DFT results

| Crystal | Space group | Case | Method | Remark | Result | experimental value |
|---|---|---|---|---|---|---|
| In5GaS8 | No. 82 | -2% axial strain in the [110] direction | r²SCAN | doubtful: the cell's symmetry or starting geometry may have kept it from a lower structure | lattice constant c 7.877 Å; density 4.690 g/cm³; mean distance to the nearest neighbour 2.490 Å; shortest distance from Ga to its first shell of neighbours 2.310 Å; longest distance from Ga to its first shell of neighbours 2.380 Å; mean transverse strain -0.319 % | - |
| AlBF4 | No. 121 | - | HSE | doubtful: two programs disagree under PBEsol | lattice constant c 6.965 Å; mean distance from the Al site to its 8 nearest neighbours 2.823 Å | - |
| D023 Pd3In | - | (100) biaxial strain, ε = -2% | r²SCAN | - | lattice constant c 15.00 Å; density 11.47 g/cm³; mean distance to the nearest neighbour 2.739 Å; shortest distance from In to its first shell of neighbours 2.732 Å; longest distance from In to its first shell of neighbours 2.897 Å; strain normal to the (100) plane 2.432 % | - |
| CuAsS | No. 164 | (10-10) biaxial strain, ε = -2.4% | r²SCAN | - | lattice constant c 9.200 Å; density 5.022 g/cm³; mean distance to the nearest neighbour 2.239 Å; shortest distance from S to its first shell of neighbours 2.147 Å; longest distance from S to its first shell of neighbours 2.255 Å; strain normal to the (10-10) plane 2.700 % | unstrained CuAsS (lautite, Pna21): density = 4.9 g/cm³ |
| InGeCrF6 | No. 143 | +1.5% axial strain in the [11-20] direction | rVV10 | doubtful | lattice constant c 5.188 Å; shortest distance from Ge to its first shell of neighbours 2.026 Å; longest distance from Ge to its first shell of neighbours 2.039 Å | - |
| Be5STe4 | No. 160 | (10-10) biaxial strain, ε = +2% | HSE | - | lattice constant c 48.39 Å; density 4.580 g/cm³; mean distance to the nearest neighbour 2.336 Å; shortest distance from Te to its first shell of neighbours 2.406 Å; longest distance from Te to its first shell of neighbours 2.476 Å; strain normal to the (10-10) plane -0.981 % | - |
| Cs2AgRhCl6 | No. 164 | (10-10) biaxial strain, ε = -1% | r²SCAN | - | lattice constant c 6.481 Å; density 3.942 g/cm³; mean distance to the nearest neighbour 2.651 Å; shortest distance from Cs to its first shell of neighbours 3.580 Å; longest distance from Cs to its first shell of neighbours 3.639 Å; strain normal to the (10-10) plane 0.387 % | - |
| AgCuIn | I4mm | -4.5% biaxial strain in the (100) plane | r²SCAN | - | lattice constant c 8.977 Å; density 9.467 g/cm³; mean distance to the nearest neighbour 2.757 Å; shortest distance from In to its first shell of neighbours 2.792 Å; longest distance from In to its first shell of neighbours 3.575 Å; strain normal to the (100) plane 9.114 % | - |
| Ti2Rh | No. 139 | (100) biaxial strain, ε = -0.5% | r²SCAN | - | lattice constant c 9.757 Å; density 7.278 g/cm³; mean distance to the nearest neighbour 2.671 Å; shortest distance from Rh to its first shell of neighbours 2.671 Å; longest distance from Rh to its first shell of neighbours 2.671 Å; strain normal to the (100) plane 0.376 % | unstrained Ti2Rh (MoSi2 type, I4/mmm): a = 3.078, c = 9.882 Å; unstrained Ti2Rh (phase not stated): density = 6.76 g/cm³ |
| chalcopyrite cadmium silicon arsenide | - | (100) biaxial strain, ε = +1% | HSE | - | lattice constant c 11.07 Å; density 4.974 g/cm³; mean distance to the nearest neighbour 2.444 Å; shortest distance from Cd to its first shell of neighbours 2.657 Å; longest distance from Cd to its first shell of neighbours 2.660 Å; strain normal to the (100) plane -0.971 % | unstrained CdSiAs2 (chalcopyrite, I-42d): a = 5.884, c = 10.882 Å (298 K), density = 5.117 g/cm³ (X-ray) |
| SrPdAg4 | No. 187 | (10-10) biaxial strain, ε = -3% | r²SCAN | - | lattice constant c 4.432 Å; density 8.536 g/cm³; mean distance to the nearest neighbour 2.807 Å; shortest distance from Sr to its first shell of neighbours 3.180 Å; longest distance from Sr to its first shell of neighbours 3.641 Å; strain normal to the (10-10) plane 3.530 % | - |
| tetragonal barium peroxide | No. 139 | +0.75% axial strain in the [001] direction | r²SCAN | doubtful: two programs disagree under PBEsol | lattice constant c 6.909 Å; shortest distance from Ba to its first shell of neighbours 2.714 Å | unstrained BaO2 (C11, tetragonal, I4/mmm): a = 3.816, c = 6.851 Å |